[HSE06] Na8TiO6 (I-4): theoretical bandgap energy = 3.83 eV